Simulation summary

compound, symmetry, case, method, remark, defect formation enthalpy ΔHf [eV]
Au4SrBa3, Im-3m, "neutral Sr-on-Ba antisite defect, 32-atom cell, μi = μi(pure element)", HSE06, doubtful: it includes the strain energy of another functional's geometry, 0.0